Computed values

crystal & system & method & remark & E(+1/-1) − E$_V$, with E$_V$ of amorphous La$_2$O$_3$ [eV] \\
\hline
O-deficient site (V_O) with added H close to the a-La$_2$O$_3$/a-SiO$_2$ interface & 0.5 Å from interface 1 on the amorphous La$_2$O$_3$ side & HSE06 & one site in one model; includes a wider rearrangement of the stack; this method missed its lab check & 3.66 \\